We ran PET-OMat-S (machine-learned potential) on TaTi3Si4 [Pmmm] and found that its E_f is -0.46 eV/atom.
We ran DFT-PBE on SrRuS3 [Pm-3m, #221] and found that its E_f is -0.65 eV/atom.
We ran AM05 on an isolated sheet of GeSe2 (germanium diselenide) (remark: doubtful: it includes the strain energy of another functional's geometry) and found that its E_f is -0.17 eV/atom.
We ran MACE-MPA-0 (machine-learned potential) on AuMnSb [P4/nmm, #129] and found that its E_f is 0.04 eV/atom.
When MgGeSn2O6 [R3, #146] is calculated with rev-vdW-DF2, the E_f is -1.85 eV/atom.
When InGaSb2 [P3m1, #156] is calculated with DFT-PBEsol (remark: doubtful: it includes the strain energy of another functional's geometry), the E_f is -0.06 eV/atom.
When NaLaS2 [R-3m] is calculated with SevenNet-0+D3(BJ) (machine-learned potential), the E_f is -1.98 eV/atom.
When PrZnPO [R-3m, #166] is calculated with DFT-PBEsol, the E_f is -1.87 eV/atom.
When BaAl2B2O7 [R32, #155] is calculated with DFT-PBEsol, the E_f is -2.91 eV/atom.
When NbW2CN2 [P3m1] is calculated with PET-OMat-S (machine-learned potential), the E_f is -0.10 eV/atom.
We ran DFT-PBEsol on HgZn4S5 [R3m] and found that its E_f is -0.66 eV/atom.
When TiNbAl6 [C2/m] is calculated with revPBE (remark: doubtful: it includes the strain energy of another functional's geometry), the E_f is -0.40 eV/atom.